DFT results

- inverse spinel Zn₂SnO₄ (P4₁22), tantalum dopant on a zinc site, at the 4a Wyckoff position with 6 O nearest neighbours, average distance 2.13 Å: DFT-r2SCAN dNN(Ta–O) at q = +3 1.91 Å, displacement of Ta from the lattice site in charge state +3 0.07 Å, dNN(Ta–O) at q = +2 2.00 Å, displacement of Ta from the lattice site in charge state +2 0.01 Å
- HfZrO4 (P21), Ta on Zr's site, an ordered alloy: DFT-HSE06 dNN(Ta–O) at q = -3 2.02 Å, displacement of Ta from the lattice site in charge state -3 0.78 Å
- orthorhombic MgZnO₂ (Pmc2₁), tantalum dopant on a zinc site, alloy with an ordered atomic arrangement: DD-RSH-CAM (remark: this charge state isn't settled) dNN(Ta–O) at q = +3 1.88 Å, displacement of Ta from the lattice site in charge state +3 0.25 Å, dNN(Ta–O) at q = +2 1.87 Å, displacement of Ta from the lattice site in charge state +2 0.21 Å, dNN(Ta–O) at q = +1 1.85 Å, displacement of Ta from the lattice site in charge state +1 0.16 Å